First-principles data

Within r²SCAN, Mg-doped polar orthorhombic ZrO$_{2}$ (Pca2₁) with Mg on 6.25% of cation sites and charge-compensating vacancies on 3.12% of O sites (ε$_{biax}$ = 0%, (111) film, one Zr$_{30}$Mg$_{2}$O$_{62}$ SQS, monodomain, axes: 1 long, 3 along P (P = 0 in fluorite)) (remark: not checked against measurements) is found to have a piezoelectric constant d33,f of a clamped film (along its normal) of 1.42 pm/V.
Ca and Zr co-doped wurtzite AlN (16.7% and 16.7% of cation sites, respectively) ((0001) growth plane, -1% biaxial strain, one quasi-random Al$_{32}$Ca$_{8}$Zr$_{8}$N$_{48}$ simulation cell, free of domain walls) was studied in LDA (remark: the same calculation in r2SCAN+rVV10 missed its lab check), where its piezoelectric constant d33,f of a clamped film (along its normal) equals 8.06 pm/V.
wz-AlN with a cation-site B concentration of 4.17% ((0001) growth plane, +2% biaxial strain, one quasi-random Al$_{46}$B$_{2}$N$_{48}$ simulation cell, free of domain walls) was studied in PBEsol (remark: the same calculation in r2SCAN+rVV10 missed its lab check), where its piezoelectric constant d33,f of a clamped film (along its normal) equals 6.59 pm/V.
Within r²SCAN, wz-AlN with a cation-site Y concentration of 33.3% ((0001) growth plane, 0% biaxial strain, one quasi-random Al$_{32}$Y$_{16}$N$_{48}$ simulation cell, free of domain walls) (remark: the same calculation in r2SCAN+rVV10 missed its lab check) is found to have a piezoelectric constant d33,f of a clamped film (along its normal) of 9.01 pm/V.
Lu-doped polar orthorhombic ZrO$_{2}$ (Pca2₁) with Lu on 6.25% of cation sites and charge-compensating vacancies on 1.56% of O sites (ε$_{biax}$ = 0%, (111) film, one Zr$_{30}$Lu$_{2}$O$_{63}$ SQS, monodomain, axes: 1 long, 3 along P (P = 0 in fluorite)) was studied in PBEsol (remark: not checked against measurements), where its piezoelectric constant d33,f of a clamped film (along its normal) equals -1.46 pm/V.
Within r²SCAN, Gd,Nb-codoped polar orthorhombic Hf$_{0.5}$Zr$_{0.5}$O$_{2}$ (Pca2₁) with 12.5% Gd and 12.5% Nb on the cation sites (zero stress, single Hf$_{12}$Zr$_{12}$Gd$_{4}$Nb$_{4}$O$_{64}$ SQS, single domain, axis 1 ∥ long axis, axis 3 ∥ P (fluorite reference)) (remark: not checked against measurements) is found to have a piezoelectric constant d33,f of a clamped film (along c) of -5.89 pm/V.
Within PBEsol, wurtzite AlN with Mg on 16.7% of the cation sites and Ta on 8.33% of the cation sites ((0001) film at -1% biaxial strain, one quasi-random Al36Mg8Ta4N48 cell, single domain) (remark: the same calculation in r2SCAN+rVV10 missed its lab check) is found to have a piezoelectric constant d33,f of a clamped film (along its normal) of 5.71 pm/V.
Within PBEsol, La-doped polar orthorhombic ZrO$_{2}$ (Pca2₁) with La on 6.25% of cation sites and charge-compensating vacancies on 1.56% of O sites (ε$_{biax}$ = +2%, (001) film, one Zr$_{30}$La$_{2}$O$_{63}$ SQS, monodomain, axes: 1 long, 3 along P (P = 0 in fluorite)) (remark: not checked against measurements) is found to have a piezoelectric constant d33,f of a clamped film (along its normal) of -6.95 pm/V.
Within r²SCAN, Y,Ta-codoped polar orthorhombic HfO$_{2}$ (Pca2₁) with 6.25% Y and 6.25% Ta on the cation sites (ε$_{biax}$ = +2%, (001) film, one Hf$_{28}$Y$_{2}$Ta$_{2}$O$_{64}$ SQS, monodomain, axes: 1 long, 3 along P (P = 0 in fluorite)) (remark: not checked against measurements) is found to have a piezoelectric constant d33,f of a clamped film (along its normal) of -6.33 pm/V.
polar orthorhombic (Pca21) ZrO$_{2}$ ((111) film, -3% biaxial strain, single domain, axis 1 = long axis, axis 3 ∥ P (fluorite reference)) was studied in LDA (remark: not checked against measurements), where its piezoelectric constant d33,f of a clamped film (along its normal) equals -4.16 pm/V.
Within r2SCAN+rVV10, Ba-doped polar orthorhombic ZrO$_{2}$ (Pca2₁) with Ba on 3.12% of cation sites and charge-compensating vacancies on 1.56% of O sites (ε$_{biax}$ = +3%, (001) film, one Zr$_{31}$BaO$_{63}$ SQS, monodomain, axes: 1 long, 3 along P (P = 0 in fluorite)) (remark: not checked against measurements) is found to have a piezoelectric constant d33,f of a clamped film (along its normal) of -8.67 pm/V.
Within PBEsol, Hf$_{0.5}$Zr$_{0.5}$O$_{2}$ (Pca2₁) doped with Ce at 6.25% of the cation sublattice (ε$_{biax}$ = +3%, (001) film, one Hf$_{15}$Zr$_{15}$Ce$_{2}$O$_{64}$ SQS, monodomain, axes: 1 long, 3 along P (P = 0 in fluorite)) (remark: not checked against measurements) is found to have a piezoelectric constant d33,f of a clamped film (along its normal) of -8.23 pm/V.
AlN (wurtzite), Si content 6.25% of cation sites, compensating cation vacancies 2.08% of cation sites ((0001) growth plane, -1% biaxial strain, one quasi-random Al$_{44}$Si$_{3}$N$_{48}$ simulation cell, free of domain walls) was studied in PBEsol (remark: the same calculation in r2SCAN+rVV10 missed its lab check), where its piezoelectric constant d33,f of a clamped film (along its normal) equals 3.81 pm/V.
Within r2SCAN+rVV10, wz-AlN with a cation-site Sc concentration of 8.33% ((0001) growth plane, -2% biaxial strain, one quasi-random Al$_{44}$Sc$_{4}$N$_{48}$ simulation cell, free of domain walls) (remark: not checked against measurements) is found to have a piezoelectric constant d33,f of a clamped film (along its normal) of 3.38 pm/V.
Ba-doped polar orthorhombic HfO$_{2}$ (Pca2₁) with Ba on 3.12% of cation sites and charge-compensating vacancies on 1.56% of O sites (ε$_{biax}$ = +2%, (111) film, one Hf$_{31}$BaO$_{63}$ SQS, monodomain, axes: 1 long, 3 along P (P = 0 in fluorite)) was studied in r2SCAN+rVV10 (remark: not checked against measurements), where its piezoelectric constant d33,f of a clamped film (along its normal) equals -1.61 pm/V.
Within PBEsol, Y-doped polar orthorhombic HfO$_{2}$ (Pca2₁) with Y on 6.25% of cation sites and charge-compensating vacancies on 1.56% of O sites (ε$_{biax}$ = +1%, (001) film, one Hf$_{30}$Y$_{2}$O$_{63}$ SQS, monodomain, axes: 1 long, 3 along P (P = 0 in fluorite)) (remark: not checked against measurements) is found to have a piezoelectric constant d33,f of a clamped film (along its normal) of -4.30 pm/V.
Within LDA, wurtzite GaN with B on 16.7% of the cation sites ((0001) film at +2% biaxial strain, one quasi-random Ga40B8N48 cell, single domain) (remark: the same calculation in r2SCAN+rVV10 missed its lab check) is found to have a piezoelectric constant d33,f of a clamped film (along its normal) of 2.55 pm/V.
Ca-doped polar orthorhombic HfO$_{2}$ (Pca2₁) with Ca on 6.25% of cation sites and charge-compensating vacancies on 3.12% of O sites (ε$_{biax}$ = 0%, (001) film, one Hf$_{30}$Ca$_{2}$O$_{62}$ SQS, monodomain, axes: 1 long, 3 along P (P = 0 in fluorite)) was studied in r2SCAN+rVV10 (remark: not checked against measurements), where its piezoelectric constant d33,f of a clamped film (along its normal) equals -3.08 pm/V.
Gd–Ga co-doped polar o-phase ZrO$_{2}$ (Pca2_1) with Gd on 6.25% and Ga on 6.25% of cation sites, compensated by vacancies on 3.12% of O sites (zero stress, single Zr$_{28}$Gd$_{2}$Ga$_{2}$O$_{62}$ SQS, single domain, axis 1 ∥ long axis, axis 3 ∥ P (fluorite reference)) was studied in PBEsol (remark: not checked against measurements; functionals disagree widely), where its piezoelectric constant d33,f of a clamped film (along c) equals -1.92 pm/V.
Within PBEsol, polar orthorhombic (Pca21) Hf$_{0.5}$Zr$_{0.5}$O$_{2}$ (ε$_{biax}$ = -3%, (001) film, one Hf$_{16}$Zr$_{16}$O$_{64}$ SQS, monodomain, axes: 1 long, 3 along P (P = 0 in fluorite)) (remark: not checked against measurements; functionals disagree widely) is found to have a piezoelectric constant d33,f of a clamped film (along its normal) of -1.12 pm/V.
Within r2SCAN+rVV10, wurtzite GaN ((0001) film at -3% biaxial strain, single domain) (remark: not checked against measurements) is found to have a piezoelectric constant d33,f of a clamped film (along its normal) of 1.04 pm/V.
La,Ta-codoped polar orthorhombic Hf$_{0.5}$Zr$_{0.5}$O$_{2}$ (Pca2₁) with 6.25% La and 6.25% Ta on the cation sites (ε$_{biax}$ = -2%, (001) film, one Hf$_{14}$Zr$_{14}$La$_{2}$Ta$_{2}$O$_{64}$ SQS, monodomain, axes: 1 long, 3 along P (P = 0 in fluorite)) was studied in r²SCAN (remark: not checked against measurements), where its piezoelectric constant d33,f of a clamped film (along its normal) equals -2.22 pm/V.
Within r²SCAN, Zn and Hf co-doped wurtzite AlN (16.7% and 16.7% of cation sites, respectively) ((0001) growth plane, -2% biaxial strain, one quasi-random Al$_{32}$Zn$_{8}$Hf$_{8}$N$_{48}$ simulation cell, free of domain walls) (remark: the same calculation in r2SCAN+rVV10 missed its lab check) is found to have a piezoelectric constant d33,f of a clamped film (along its normal) of 4.92 pm/V.
Within r²SCAN, wz-AlN with a cation-site Sc concentration of 33.3% ((0001) growth plane, -3% biaxial strain, one quasi-random Al$_{32}$Sc$_{16}$N$_{48}$ simulation cell, free of domain walls) (remark: not checked against measurements) is found to have a piezoelectric constant d33,f of a clamped film (along its normal) of 4.77 pm/V.